Simulation summary

Calculations on the (111) surface of GdPt3 (space group Pm-3m) (4.7 Å film) with r2SCAN yield a density of states within about 0.2 eV of the Fermi energy of 1.011 states/eV per atom, a DOS spin polarization near EF of 2.19 % and a largest atomic spin magnetic moment of 7.022 μ_B.